Computed values

Ti₃TaTl₂C₂ in P3m1
functional: PBEsol
C33: 249.4 GPa
C44: 89.16 GPa
ν_H: 0.240
longitudinal acoustic velocity (polycrystalline average): 5.056 km s⁻¹
S-wave velocity of the polycrystalline material: 2.957 km s⁻¹
Debye temperature (elastic): 395.5 K

LuPo (lutetium polonide) in P6₃/mmc
functional: HSE06
C33: 88.39 GPa
C44: 28.67 GPa
ν_H: 0.292
longitudinal acoustic velocity (polycrystalline average): 2.922 km s⁻¹
S-wave velocity of the polycrystalline material: 1.584 km s⁻¹
Debye temperature (elastic): 168.5 K

AgCd₂AlTe₄ in I4̄2m
functional: PBEsol
C33: 57.02 GPa
C44: 21.40 GPa
ν_H: 0.346
longitudinal acoustic velocity (polycrystalline average): 3.424 km s⁻¹
S-wave velocity of the polycrystalline material: 1.661 km s⁻¹
Debye temperature (elastic): 175.0 K

CsNa2P in R-3m, on the lattice of CsNa2As
functional: PBEsol
C33: 15.81 GPa
C44: 4.75 GPa
ν_H: 0.202
longitudinal acoustic velocity (polycrystalline average): 2.943 km s⁻¹
S-wave velocity of the polycrystalline material: 1.799 km s⁻¹
Debye temperature (elastic): 183.6 K

Al6N5Sb in R3
functional: HSE06
C33: 287.4 GPa
C44: 71.69 GPa
ν_H: 0.272
longitudinal acoustic velocity (polycrystalline average): 8.186 km s⁻¹
S-wave velocity of the polycrystalline material: 4.584 km s⁻¹
Debye temperature (elastic): 653.5 K

HfPd9Ga2 in P4/mmm, on the lattice of HfPd9Sn2
functional: r2SCAN
C33: 149.8 GPa
C44: 61.36 GPa
ν_H: 0.345
longitudinal acoustic velocity (polycrystalline average): 4.096 km s⁻¹
S-wave velocity of the polycrystalline material: 1.992 km s⁻¹
Debye temperature (elastic): 264.8 K

Co₂AgSb₄ in R3̄m
functional: PBEsol
C33: 147.7 GPa
C44: 41.91 GPa
ν_H: 0.354
longitudinal acoustic velocity (polycrystalline average): 4.168 km s⁻¹
S-wave velocity of the polycrystalline material: 1.983 km s⁻¹
Debye temperature (elastic): 246.3 K

RuTi₄Al₅ in P4/mmm
functional: r2SCAN
C33: 158.7 GPa
C44: 119.2 GPa
ν_H: 0.248
longitudinal acoustic velocity (polycrystalline average): 7.165 km s⁻¹
S-wave velocity of the polycrystalline material: 4.145 km s⁻¹
Debye temperature (elastic): 547.6 K

LaIr₂Ga₂ in P4/nmm
functional: HSE06
C33: 209.5 GPa
C44: 38.52 GPa
ν_H: 0.362
longitudinal acoustic velocity (polycrystalline average): 4.181 km s⁻¹
S-wave velocity of the polycrystalline material: 1.945 km s⁻¹
Debye temperature (elastic): 244.9 K

SrNiCl₆ in R3̄
functional: HSE06
C33: 44.56 GPa
C44: 13.42 GPa
ν_H: 0.316
longitudinal acoustic velocity (polycrystalline average): 3.412 km s⁻¹
S-wave velocity of the polycrystalline material: 1.771 km s⁻¹
Debye temperature (elastic): 201.7 K

CaPt2Al in P4/mmm
functional: PBEsol
C33: 224.9 GPa
C44: 62.31 GPa
ν_H: 0.325
longitudinal acoustic velocity (polycrystalline average): 4.130 km s⁻¹
S-wave velocity of the polycrystalline material: 2.105 km s⁻¹
Debye temperature (elastic): 274.5 K

NbVO₅ in P4/nmm
functional: PBEsol
C33: 114.3 GPa
C44: 36.34 GPa
ν_H: 0.289
longitudinal acoustic velocity (polycrystalline average): 6.316 km s⁻¹
S-wave velocity of the polycrystalline material: 3.441 km s⁻¹
Debye temperature (elastic): 482.7 K

Hf₃RhNi₂Al₃ in P6̄2m
functional: r2SCAN
C33: 183.3 GPa
C44: 105.5 GPa
ν_H: 0.322
longitudinal acoustic velocity (polycrystalline average): 5.052 km s⁻¹
S-wave velocity of the polycrystalline material: 2.591 km s⁻¹
Debye temperature (elastic): 343.0 K

ordered LaBi₂O₄Br₀.₅Cl₀.₅ in I4/mmm
functional: PBEsol
C33: 80.72 GPa
C44: 19.40 GPa
ν_H: 0.287
longitudinal acoustic velocity (polycrystalline average): 3.801 km s⁻¹
S-wave velocity of the polycrystalline material: 2.079 km s⁻¹
Debye temperature (elastic): 264.7 K

In4Pb in P-3m1
functional: PBEsol
C33: 51.77 GPa
C44: 8.16 GPa
ν_H: 0.456
longitudinal acoustic velocity (polycrystalline average): 2.436 km s⁻¹
S-wave velocity of the polycrystalline material: 0.690 km s⁻¹
Debye temperature (elastic): 78.44 K

Rb₂GeH₅F in I4mm
functional: PBEsol
C33: 24.81 GPa
C44: 8.83 GPa
ν_H: 0.287
longitudinal acoustic velocity (polycrystalline average): 3.034 km s⁻¹
S-wave velocity of the polycrystalline material: 1.657 km s⁻¹
Debye temperature (elastic): 221.9 K

BiInCl₆ in R3̄
functional: BEEF-vdW
C33: 44.54 GPa
C44: 19.91 GPa
ν_H: 0.246
longitudinal acoustic velocity (polycrystalline average): 3.300 km s⁻¹
S-wave velocity of the polycrystalline material: 1.916 km s⁻¹
Debye temperature (elastic): 206.7 K

Ti2V3Mo in R-3m
functional: r2SCAN
C33: 283.9 GPa
C44: 40.51 GPa
ν_H: 0.379
longitudinal acoustic velocity (polycrystalline average): 6.078 km s⁻¹
S-wave velocity of the polycrystalline material: 2.688 km s⁻¹
Debye temperature (elastic): 364.3 K

V₂MoGe₂ in P4/mbm
functional: HSE06
C33: 294.2 GPa
C44: 122.8 GPa
ν_H: 0.281
longitudinal acoustic velocity (polycrystalline average): 6.544 km s⁻¹
S-wave velocity of the polycrystalline material: 3.613 km s⁻¹
Debye temperature (elastic): 495.7 K

ordered TiSe₁.₂Te₀.₈ in P3̄m1
functional: rVV10
C33: 39.12 GPa
C44: 12.19 GPa
ν_H: 0.264

Mg4Pd3Cd in R-3m, on the lattice of Mg4Pd3Zn
functional: r2SCAN
C33: 191.6 GPa
C44: 32.85 GPa
ν_H: 0.347
longitudinal acoustic velocity (polycrystalline average): 4.776 km s⁻¹
S-wave velocity of the polycrystalline material: 2.309 km s⁻¹
Debye temperature (elastic): 306.4 K

BaSb₄O₆ in P4/mmm, in the BaV₄O₆ lattice
functional: r2SCAN
C33: 597.7 GPa
C44: 63.01 GPa
ν_H: 0.392
longitudinal acoustic velocity (polycrystalline average): 7.728 km s⁻¹
S-wave velocity of the polycrystalline material: 3.259 km s⁻¹
Debye temperature (elastic): 494.2 K

Mg2BO3F in R-3c
functional: r2SCAN
C33: 86.08 GPa
C44: 5.69 GPa
ν_H: 0.388

WTaS₄ in P6̄m2
functional: rev-vdW-DF2
C33: 56.52 GPa
C44: 12.17 GPa
ν_H: 0.247